Computed values

formula & symmetry & theory & remark & energy of mixing from RbLiCdO2 and KLiCdO2 in the P3m1 structure [meV/atom] \\
\hline
monoclinic KRbLi$_{2}$Cd$_{2}$O$_{4}$ & No. 8 & r²SCAN+D3(BJ) & doubtful: it includes the strain energy of another functional's geometry & 4.811 \\